Calculated properties

We ran r²SCAN+rVV10 on a tetragonal WSi2(001)/cubic Rb2TeCl6(100) stack (remark: this method failed a lab check: work of separation) and found that its work per unit area to separate the interface into two free surfaces is 0.33 J m-2.
We ran r²SCAN+rVV10 on Au(001) on top of Hf-terminated SrHfO3(010) (remark: this method failed a lab check: a work of adhesion's change between two substrates) and found that its reversible work per unit area to separate the interface into two free surfaces is 1.11 J m-2, its work of adhesion (limited to the metal's work of cohesion) is 1.11 J m-2 and its wetting angle is 102 °.
When Sr5Si3/Si(001) is calculated with DFT (r2SCAN), the energy per unit interface area is 0.22 J m-2.
When the interface of Ge with In0.4375Ga0.5625P, coherently strained to (110)-oriented Ge is calculated with HSE06 + SOC (remark: this method failed a lab check: barrier for electrons), the barrier height for electrons going from Ge to In0.4375Ga0.5625P is 0.224 eV.
When the interface of Al0.25Ga0.75N with Al0.375Ga0.625N, coherently strained to (0001)-oriented AlN is calculated with HSE06 + SOC (remark: this method failed a lab check: barrier for holes), the barrier height for holes going from Al0.25Ga0.75N to Al0.375Ga0.625N is 0.118 eV.
When Ga_Ge at the GeO2/Ge(111) heterointerface (1.79 x 10^14 cm^-2) is calculated with hybrid DFT (HSE06) (remark: includes band bending; an idealized interface; this method failed its lab check), the dopant-induced potential step at the GeO2/Ge interface (positive when GeO2 bands rise relative to Ge) is 0.45 eV.
We ran r²SCAN+rVV10 on Fm-3m Fe3Si(110) on Pbam PbZrO3(001) (remark: this method failed a lab check: work of separation) and found that its work per unit area to separate the interface into two free surfaces is 1.53 J m-2.
We ran r²SCAN+rVV10 on a hexagonal CrSb(0001)/chalcopyrite AgGaTe2(110) stack and found that its minimum atom–atom distance between film and substrate is 2.52 Å and its dipole-induced potential shift at the interface is -1.40 eV.
When a-Ti0.6Y0.4O1.8 in contact with GaN is calculated with dielectric-dependent PBE0 (remark: a learned potential made the glass), the calculated electronic band gap of the insulating layer is 5.088 eV.
When cubic BAs(110) deposited on cubic Lu2Ti2O7(110) is calculated with r²SCAN+rVV10 with HSE06 band edges, the barrier height for holes going from BAs to Lu2Ti2O7 is 3.30 eV and the barrier height for electrons going from Lu2Ti2O7 to BAs is 0.78 eV.
When SnSe2 on HfSSe is calculated with r²SCAN+rVV10 with HSE06 band edges (remark: this method failed a lab check: barrier for holes), the barrier height for holes going from HfSSe to SnSe2 is 0.315 eV.
When Ni-for-Ti substitution at the C49-TiSi2(021)//Si(110) interface (1.19 x 10^14 cm^-2) is calculated with hybrid DFT (HSE06) (remark: another sort of site lies lower; a nearly equal site gives another shift; the contact is strongly strained; an idealized interface; the same calculation in r2SCAN failed its lab check), the energy change on moving from the main interface site to an interstitial site in the interface is -0.53 eV, the energy relative to the main interface site for substitution of Ti in the 3rd atomic layer of C49-TiSi2 is 0.00 eV and the segregation-profile energy at the Ti site in the bulk-like region of C49-TiSi2, zero at the main interface site is 1.19 eV.
We ran r²SCAN+rVV10 with HSE06 band edges on cubic KMnF3(110) deposited on orthorhombic NiFe2O4(100) [spinel (110)] and found that its barrier height for holes going from KMnF3 to NiFe2O4 is -0.35 eV and its barrier height for electrons going from NiFe2O4 to KMnF3 is 2.21 eV.
We ran r²SCAN with HSE06 band edges on Pd3Sn on ZnO(000-1) (remark: this method failed its lab check) and found that its n-SBH is 0.58 eV and its p-SBH is 1.92 eV.
We ran DFT (r2SCAN) on IrSn2 on AlGaN2(0001) and found that its energy per unit interface area is 1.69 J m-2.
When PtBi2 on 4H-SiC(000-1) is calculated with DFT (r2SCAN), the energy per unit interface area is 1.30 J m-2.
When a cubic TiIr3(100)/stannite Cu2CdSnTe4(001) stack is calculated with r²SCAN+rVV10 (remark: this method failed a lab check: work of separation), the work per unit area to separate the interface into two free surfaces is 2.81 J m-2.
When the interface of β-AlGaO3 with β-Al0.75Ga1.25O3, coherently strained to (−201)-oriented β-Al0.75Ga1.25O3 is calculated with a dielectric-dependent hybrid + SOC, the barrier height for electrons going from β-AlGaO3 to β-Al0.75Ga1.25O3 is -0.262 eV, the calculated energy gap of β-AlGaO3 is 6.275 eV and the calculated energy gap of β-Al0.75Ga1.25O3 is 5.946 eV.
We ran r²SCAN+rVV10 on a hexagonal Hf(0001)/cubic CaF2(111) stack and found that its minimum atom–atom distance between film and substrate is 2.29 Å and its dipole-induced potential shift at the interface is 2.26 eV.
We ran r²SCAN+rVV10 on a hexagonal MgB2(0001)/orthorhombic ZrTe5(010) stack and found that its work per unit area to separate the interface into two free surfaces is 0.81 J m-2, its minimum atom–atom distance between film and substrate is 2.71 Å and its contact potential difference Φ(MgB2) − Φ(ZrTe5) is -0.10 eV.
When cubic CuBr(110) deposited on tetragonal CuGaSe2(110) is calculated with r²SCAN+rVV10 (remark: not checked against measurements), the barrier height for holes going from CuBr to CuGaSe2 is 0.15 eV and the barrier height for electrons going from CuGaSe2 to CuBr is 0.44 eV.
When a rhombohedral Bi2Te3(0001)/cubic BeSe(110) stack is calculated with r²SCAN+rVV10, the work per unit area to separate the interface into two free surfaces is 0.23 J m-2, the minimum atom–atom distance between film and substrate is 3.74 Å and the dipole-induced potential shift at the interface is -0.06 eV.
We ran r²SCAN+rVV10 on a tetragonal Co2B(101)/orthorhombic CsO(011) stack (remark: this method failed a lab check: work of separation) and found that its work per unit area to separate the interface into two free surfaces is 0.49 J m-2.
When Cu(001) on top of TiN(110) is calculated with r²SCAN+rVV10, the reversible work per unit area to separate the interface into two free surfaces is 2.93 J m-2, the work of adhesion (limited to the metal's work of cohesion) is 2.93 J m-2, the wetting angle is 63 ° and the interfacial separation is 2.07 Å.